Calculated properties

At the DFT-PBE level, an atomically thin sheet of ordered InSe0.5S0.5 (strained -1% along both in-plane axes) shows a calculated minimum vertical band gap of 1.807 eV. At the B3PW91 level, trigonal sulphur (P3121) shows a calculated minimum vertical band gap of 3.673 eV.